At the HSE06 + transition-state theory with r2SCAN prefactors level, an interstitial O2 molecule in amorphous Ga-Zn oxide (Ga:Zn = 1:5) (mean over sites beside voids) (remark: a learned potential made the glass; not checked against measurements; it may sooner change its charge at most sites; a lower hop is often missed; one hop doesn't show how mobile it is) shows a log₁₀(k/s⁻¹) of the lowest-barrier O2 migration hop at 100 °C, q = 0 of -10.5, a log₁₀(k/s⁻¹) of the lowest-barrier O2 migration hop at 250 °C, q = 0 of -3.9 and a log₁₀(k/s⁻¹) of the lowest-barrier O2 migration hop at 400 °C, q = 0 of -0.2.